Computed values

Compound	Symmetry	Theory	Energy required to liberate one F₂ molecule [eV per molecule]	Relative mass loss Δm/m0 for the first F₂ release step [%]
PbSnF₈	C2/m	DFT (r2SCAN)	1.67	4.0